According to r2SCAN+rVV10, Ir₂Co [C2/m] has a magnetic moment of 0.82 μB per atom. At the LDA level, the (1 1 0) surface of CrIrGa₂ [Fm3̄m] (6.4 Å thick) shows a density of states within about 0.2 eV of the Fermi level of 0.562 states/eV per atom, a spin polarisation near the Fermi level of 5.74 % and a largest spin moment on one atom of 3.139 μB. At the rVV10 level, Se on the Te site in tin monotelluride [Pnma] (with 12.5% selenium) shows a density of states within about 0.4 eV of the Fermi level of 0.073 states/eV per atom. According to HSE06, the (1 1 0) surface of Pd₂InAl [P4/mmm] (17.3 Å thick) has a calculated band gap of 0.00 eV. At the PBEsol level, Mg₂Zn₂Sn₃HgTe₈ [C2] shows a density of 5.069 g/cm³, a mean distance to the nearest neighbour of 2.754 Å, a lattice constant a of 9.204 Å, a lattice constant b of 13.61 Å, a lattice constant c of 9.192 Å and a β of the conventional cell of 90.01 °. At the r2SCAN level, the (1 0 0) surface of CaRhGeSi₂ [I4mm] (6.2 Å thick) shows a work function of 3.97 eV. According to r2SCAN, a neutral Ge-on-Mn antisite in CaCoMnGe2 [I-4m2] (25-atom cell) has a largest spin moment on one atom of 3.513 μB. According to PBEsol, In on the Pb site (site 2 of 3) in Pb₃CdSnTe₅ [Cm] (1/9 substitution) has a calculated gap between filled and empty levels of 0.000 eV. At the r2SCAN level, a neutral Ti-on-Ru antisite defect (next to 4 Al, 1 Nb and 3 Ti) in Ti₂NbRu₆Al₃ [C2/m] (24-atom simulation cell, with respect to the elemental phases) shows a formation energy of 0.79 eV. According to r2SCAN, Mg₈SiGe₃ [Pm3̄m] has a transverse speed of sound in a polycrystal of 4.204 km/s and an elastic Debye temperature of 496.2 K. According to r2SCAN, a neutral Ru vacancy (next to 12 Ru) in Ru2Rh [P-3m1] (54-atom cell) has a mean outward shift of the defect site's first shell of neighbours of -0.012 Å and a largest shift of a host atom of 0.057 Å. According to vdW-DF3-opt1, a 2D sheet of WMoS₃Se [Pmn2₁] (3L) (remark: doubtful) has an ionization energy of 5.87 eV.